Computed values

Formula	Case	Method	Remark	net number of Rh atoms deposited per unit area per cycle at 300 °C [atoms/nm²]
thermal ALD of Rh on Rh(111) from RhH(PF3)4, then O2, then NH3	doses: 10 Pa for 2 s then 100 Pa for 10 s then 100 Pa for 10 s, with 5 s purges	a mean-field microkinetic model on rev-vdW-DF2 (worse than guessing on published processes)	this model missed its lab check; no growth of Rh, with solid RhO2 favoured; that may be false, as this functional puts deposition too far uphill; the precursor alone deposits more if its residues can form a compound	0.023